Computed values

According to ωB97M-V//ωB97X-D3(BJ), gas-phase bond cleavage of the CI cation yielding C + I⁺ (remark: not checked against measurements) has a dissociation energy at 0 K of 4.33 eV.
At the ωB97M-V//r²SCAN+rVV10 level, AlMe2Cl adsorbed on diamond(100)-(2×1), with one H on each dimer atom (coverage 0.99 per nm², intact) (remark: not checked against measurements; counts from the monomer, though the vapour can be largely dimers) shows an adsorption energy (negative if bound) of -0.54 eV.
According to harmonic transition-state theory on RPBE//rev-vdW-DF2, N2H4* + F* → NH2NH* + HF* on Mo(321) has a log10 of the forward rate coefficient in s⁻¹ per surface site at 200 °C, for unit coverages of the reactants of 0.7, a log10 of the forward rate coefficient in s⁻¹ per surface site at 300 °C, for unit coverages of the reactants of 2.9, a log10 of the forward rate coefficient in s⁻¹ per surface site at 400 °C, for unit coverages of the reactants of 4.5 and a lg(k_rev/s⁻¹) at 300 °C, site-normalised, unit coverages of 11.1.
At the rev-vdW-DF2 level, the band of the bend of OH bonded to two Al and Hf (the lower in wavenumber of 2 such; 2 modes per cell) at the reacting site before the step O-H* + O-HfCl3* → (O)2HfCl2* + HCl (earlier: HfCl4 binds at O-H and loses Cl as HCl) on hydroxylated alpha-Al2O3 (0001) carrying 15.3 × 10¹⁴ bridging OH/cm² (1.4 nm² cell) (remark: such values missed their lab check in r2SCAN+rVV10) shows an intensity-weighted band center in the harmonic approximation of 846 cm^-1.
At the r²SCAN+rVV10 level, TiCl4/Ni(111), clean surface (coverage 1.20 per nm², intact) (remark: at best metastable, as a reacted form is lower in r2SCAN+rVV10) shows an E_def,surf of 0.33 eV, a distortion energy of the adsorbate, E_dist,ads of 3.14 eV, an interaction energy between the distorted adsorbate and distorted surface of -6.16 eV, a dispersion component of the adsorption energy from the nonlocal correlation functional of -0.78 eV, a change in zero-point energy upon adsorption of 0.00 eV and a highest harmonic wavenumber of the adsorbate of 344 cm^-1.
According to r2SCAN, an N(Si)2 dangling-bond defect near the Si(001)/Si3N4 interface (4.1 Å into the amorphous Si3N4 from interface 2, total charge 0, reaction: N• + H2 → N-H + H) (remark: one path at one site in one model; the H2 is bound to the site; the released atom ends up bonded, not free; a doubtful saddle; no saddle lies above both ends; a carrier stays in the bands, so the reacting atoms have another charge; not checked against measurements) has a reverse barrier of 0.82 eV.
According to scalar-relativistic CCSD(T), the H + Kr system (two neutral atoms in free space) (lowest electronic state found, relative to the separate atoms) (remark: not checked against measurements) has an interatomic potential energy U(r) at r = 1.2 Å of 4.938 eV, an interatomic potential energy U(r) at r = 1.3 Å of 3.665 eV, an interatomic potential energy U(r) at r = 1.4 Å of 2.742 eV, an interatomic potential energy U(r) at r = 1.5 Å of 2.063 eV, an interatomic potential energy U(r) at r = 1.6 Å of 1.558 eV and an interatomic potential energy U(r) at r = 1.8 Å of 0.893 eV.
According to scalar-relativistic PBE0, the Al + Fe system (two neutral atoms in free space) (lowest electronic state found, relative to the separate atoms) (remark: not checked against measurements) has an interatomic potential energy U(r) at r = 1 Å of 56.32 eV, an interatomic potential energy U(r) at r = 1.1 Å of 35.60 eV, an interatomic potential energy U(r) at r = 1.2 Å of 22.64 eV, an interatomic potential energy U(r) at r = 1.3 Å of 14.60 eV, an interatomic potential energy U(r) at r = 1.4 Å of 9.467 eV and an interatomic potential energy U(r) at r = 1.5 Å of 5.907 eV.
According to transition-state theory with Eckart tunneling on r²SCAN-D4//ωB97X-D3(BJ), VOCl3 + BH3 → VH(O)Cl2 + BH2Cl (gas-phase ligand exchange) (remark: not checked against measurements; overstated, as the saddle lies below the reactants) has a common logarithm of the high-pressure limiting rate coefficient in cm³ molecule⁻¹ s⁻¹ at 100 °C of -14.6, a common logarithm of the high-pressure limiting rate coefficient in cm³ molecule⁻¹ s⁻¹ at 200 °C of -13.1, a common logarithm of the high-pressure limiting rate coefficient in cm³ molecule⁻¹ s⁻¹ at 300 °C of -12.4 and a common logarithm of the high-pressure limiting rate coefficient in cm³ molecule⁻¹ s⁻¹ at 400 °C of -12.2.
At the rev-vdW-DF2 level, the band of the rock of CH3 bonded to O (2 modes per cell) at the reacting site after the step O-H* + Hf(MeCp)2Me(OMe) → O-Hf(MeCp)2(OMe)* + CH4 on alpha-cristobalite SiO2 (101) surface carrying 4.9 × 10¹⁴ single silanols/cm² (1.6 nm² cell) (remark: not checked against measurements; the product may have lower forms) shows an IR band intensity per simulation cell (electric field along the surface normal) of 0.2 km/mol.
At the DD-RSH-CAM level, silicon in an interstitial position in 2H-MoSe2 (remark: a lower state may be missing; a charge may not be stable; this method missed its lab check) shows a (−2/0) CTL above the VBM of 1.20 eV and a (−2/0) CTL below the CBM of 0.18 eV.
At the HSE06 on r²SCAN geometries level, an In atom (bonded to 5 O; 2.67 Å from the defect) at interstitial H (charge +1; as a hydroxyl; nearest metals Ga at 2.4 Å, Ga at 2.5 Å, In at 2.7 Å, Ga at 2.8 Å and In at 3.5 Å) in amorphous InGaZnO4 of low density (5.53 g/cm³) (remark: such values missed their lab check, which had only other elements; a learned potential made the glass) shows a C_Q (e²qQ/h) of ¹¹⁵In of 297 MHz.
According to RPA+rSE@PBEsol//r²SCAN+rVV10, pyridine adsorbed on Si(100)-(2×1), with one OH and one H on each dimer, and every OH on the same side of the row (coverage 0.85 per nm², intact) (remark: not checked against measurements) has an adsorption energy (negative if bound) of -0.71 eV.
At the r2SCAN level, Si at the Ru/TiN coincidence phase boundary, (0001) plane of Ru against the Ti-terminated (111) plane of TiN (one solute atom per 1.01 nm², matched at 16:13 surface cells, rotated by 13.9°, TiN strained by 0.3% and 0.3%) (remark: not checked against measurements; an idealized interface, with no sites tried inside the TiN; the conductor would break within itself first) shows a fracture-surface segregation energy of a solute from a substitutional site in bulk Ru to the TiN fracture surface, negative if bound of 0.08 eV.
At the LAK on r²SCAN geometries level, an In atom (bonded to 5 O at 2.05 to 2.32 Å) in amorphous InGaO_x (In/Ga = 1/5) (defect-free, quenched sample 1) (remark: such values missed their lab check, which had only other elements; a learned potential made the glass) shows a C_Q (e²qQ/h) of ¹¹⁵In of -290 MHz.
At the harmonic transition-state theory on RPBE//rev-vdW-DF2 level, the bond scission of adsorbed CH2C(O)CHN(CH2)CH2O that gives CH2N(CH2)CHC(CH2)O* and O* on copper (111) shows a log10 k_fwd (s⁻¹) at 200 °C of 6.0, a log10 k_fwd (s⁻¹) at 300 °C of 7.2, a log10 k_fwd (s⁻¹) at 400 °C of 8.0 and a lg(k_rev/s⁻¹) at 300 °C, site-normalised, unit coverages of 11.9.
According to HSE06-D3(BJ)//r²SCAN+rVV10, the reaction GaCl3(g) + H* → GaCl2* + HCl(g) (exchange with a surface group; the two bonds swap partners) at a surface Ge atom next to Ge on H-covered Si(001)-2×1 (2.36 nm² cell) (remark: not checked against measurements) has an activation barrier relative to the adsorbed state of 1.10 eV, a relative energy of the transition state (zero = separated reactants) of 0.26 eV, a reverse barrier from the adsorbed products of 0.82 eV and an overall kinetic barrier for reaction and desorption (largest cumulative climb between any state and a later one) of 1.10 eV.
At the PBEsol level, titanium cluster (n = 4) on a bare TiC(100) substrate (unreacted with the surface) (remark: the same calculation in r2SCAN+rVV10 missed its lab check; rests on an intact structure that is metastable against reacting with the surface) shows an energy of the heaped or upright form less the flat-lying form of 1.54 eV.
At the HSE06 on r²SCAN+rVV10 geometries level, Ge-substituted Pca2₁ Hf0.5Zr0.5O2, 6.25% of cation sites ((111) film at +2% biaxial strain, one quasi-random Hf15Zr15Ge2O64 cell, uniform polarization reversal through the tetragonal structure) (remark: the tetragonal structure is distorted) shows a calculated band gap E_g (at the transition state) of 5.67 eV.
At the optB88-vdW//rev-vdW-DF2 level, scission of surface-bound Ir(CH2CCH2)(CO)3 into surface-bound Ir(CO)3 and CH2CCH2 on Ir(111) (remark: the same calculation in rev-vdW-DF2 missed its lab check; a lower path, on which other bonds change too, may exist) shows an activation energy from the adsorbed reactant of 0.90 eV.
According to RPBE//r²SCAN+rVV10, the reaction O(surface) + 2 HCl(g) → 2 Cl(surface) + H2O(g) on initially bare amorphous HfO2, after replacing 5.0 O per nm² by 2 Cl each (1.20 nm² cell) (remark: not checked against measurements; a rebuilt layer, which a real surface needn't reach; one patch of a glass that a learned potential made) has a mean ΔE_rxn from zero up to this coverage of -0.67 eV and a mean reaction energy between 2.5 nm⁻² and this coverage of -0.01 eV.
At the LC-ωPBE-D3(BJ)/SMD//B3LYP-D4 with no outer waters level, the aqueous speciation reaction [B(OH)3] + H3PO4 = [B(H2PO4)(OH)2] + H2O (ligand, in any protonation state: phosphate) (remark: not checked against measurements, and ωB97M-V/SMD's mean absolute error on binding constants is 8.1 log units) shows a log_10 K (25 °C) of -2.5.
According to r2SCAN, t-phase ZrO2 (P42/nmc) with 9.38% Pb (cation-site basis) and 4.69% compensating O vacancies (O-site basis) (stress-free, one quasi-random Zr29Pb3O61 cell) (remark: not checked against measurements; the tetragonal cell is distorted, and is tetragonal only on average) has a ⟨ε_∞⟩ of 5.19.
According to rev-vdW-DF2, an adatom of Au on free-standing monolayer MoS2 (2H) under 2% biaxial compression (remark: not checked against measurements) has a formation enthalpy of the neutral defect with respect to fcc Au of 2.48 eV.
At the RPBE//rev-vdW-DF2 level, cyclo[CH(SiH3)CHCHCHCH]_ads → cyclo[CH(SiH2)CHCHCHCH]_ads + H_ads at the Co/Si-terminated CoSi2(110) surface (remark: not checked against measurements) shows a reaction energy at infinite separation of the adsorbed species of -0.58 eV.
At the r²SCAN+rVV10//PBE0-D3(BJ) level, the gas-phase reaction AlH2(iPr-amd) → AlH2(CH3CH(CH3)NC(CH3)NCHCH3) + CH3 (iPr-amd: N,N'-diisopropylacetamidinate) (remark: not checked against measurements; a structure keeps a stray imaginary mode) shows a reaction enthalpy at 298 K of 284.6 kJ mol⁻¹.
At the ωB97X-D3(BJ) level, the transition state of the gas-phase ligand exchange SiH3N(CH3)2 + SiH2Cl2 → SiH3Cl + SiH2ClN(CH3)2 (singlet path) shows a breaking silicon–nitrogen bond distance of 1.97 Å, a Mayer bond order (MBO) of the Si–N bond being broken of 0.67, a breaking silicon–chlorine bond distance of 2.53 Å, a Mayer bond order (MBO) of the Si–Cl bond being broken of 0.41, a d(Si–Cl) of the forming bond of 2.34 Å and a Mayer bond order of the developing silicon–chlorine bond of 0.66.
According to ωB97M-V//ωB97X-D3(BJ), gaseous CrCl4⁺ (cation of: chromium tetrachloride) has a ground state multiplicity M of 2.
At the ωB97M-V//ωB97X-D3(BJ) level, gaseous BaH2 (name: barium dihydride) shows a H 1s weight in the hole orbital created by vertical ionization of 87 %, an ionized-orbital character not attributable to occupied free-atom shells (vertical ionization) of 10 % and a root-mean-square radius of the orbital emptied on vertical ionisation of 2.2 Å.
According to PBE0-D3(BJ)/SMD//B3LYP-D4 with 12 explicit outer waters, the aqueous equilibrium [Ca(H2PO4)(H2O)7]⁺ ⇌ [Ca(HPO4)(H2O)7] + H⁺ (ligand, in any protonation state: phosphate) (remark: the same calculation in ωB97M-V/SMD missed its lab check; the method's mean absolute error on like measurements is 2.2 log units) has a negative base-10 logarithm of the acid dissociation constant at 25 °C of 0.1.
At the r²SCAN+rVV10//rev-vdW-DF2 level, the reaction HCOOH* → COOH* + H* on Rh(111) precovered with 3.0 CH2CHCH2 per nm² (1.01 nm² cell) (remark: the same calculation in rev-vdW-DF2 missed its lab check on clean surfaces' barriers; any barrier to entering the layer is left out; the slab's lower magnetic state isn't used) shows a transition-state energy referenced to the vapor-phase reactant of -0.56 eV.
According to ωB97M-V//ωB97X-D3(BJ), the unimolecular decomposition of the free SiHFI2 cation to H + SiFI2⁺ (remark: not checked against measurements) has a dissociation energy at 0 K of 1.73 eV.